| formula | symmetry | case | method | remark | result |
|---|---|---|---|---|---|
| Ga7NSb6 | R3m, #160 | - | PET-OMat-S (machine-learned potential) | without LO-TO splitting | highest Γ-point phonon frequency 543 cm⁻¹ |
| RuGe | Pm-3m, #221 | - | DFT-LDA | - | crystal density 10.87 g/cm3; average distance from each atom to its closest neighbor 2.583 Å; unit-cell parameter a 2.983 Å; average nearest-neighbor distance at the 8-coordinate Ge site 2.583 Å |
| SrSnHfZrO6 | R3m, #160 | - | CHGNet 0.3.0 (machine-learned potential) | - | mean atomic volume 14.8 Å³/atom |
| PbTi2SnO6 | P4/mmm, #123 | at 1.5 GPa | DFT (PBEsol) | - | unit-cell parameter a 3.900 Å; lattice parameter c 7.800 Å; crystal density 7.245 g/cm3; average distance from each atom to its closest neighbor 2.108 Å; min. Pb–1NN distance 2.758 Å; distance from lead to the furthest atom in its first coordination sphere 2.771 Å |
| hexagonal Co2Ge | P63/mmc | at 5 GPa | rev-vdW-DF2 | - | mean atomic volume 11.3 Å³/atom |
| ZrSi4Ge5 | I-4m2 | - | DFT (PBEsol) | - | mean atomic volume 22.5 Å³/atom |
| ordered RbCl0.6Br0.4 | Immm, #71 | - | PET-OMat-S (machine-learned potential) | - | bulk modulus B 13 GPa |
| Mn2ZnCoGe2 | P-6m2 | - | DFT (PBEsol) | - | mean atomic volume 12.6 Å³/atom |
| CaHfNi2C2 | P-4m2, #115 | - | PET-OMat-S (machine-learned potential) | - | softest optical mode frequency at q = 0 (negative if unstable) 121.4 cm⁻¹ |
| VAs2 | P6222 | on the lattice of VSi2 | WC | - | mean density of states in a window of roughly ±0.2 eV centred on E_F 0.593 states/eV per atom |
| In6Te2Se3S | Cm, #8 | -3% biaxial strain in the (010) plane | PBE+D3(BJ) | - | total energy per atom referenced to zero strain 9.508 meV per atom; average in-plane stress (tensile positive) -1.692 GPa |
| BaSr2Ti3O9 | P4/mmm, #123 | +1.5% uniaxial strain along [110] | rigid-ion Morse (force field) | - | mean atomic volume 12.4 Å³/atom |